At the DFT-r2SCAN level, near-interface O vacancy in SiO₂/Si(110) (z = 4.7 Å into a-SiO₂ (z = 0 at interface 2), bonding neighbors: 2 Si) (remark: one site in one model; a metastable level in HSE06; the same calculation in HSE06 missed its lab check) shows a trap energy ET − EV for the +2/+1 transition, referenced to the Si valence band of 0.21 eV.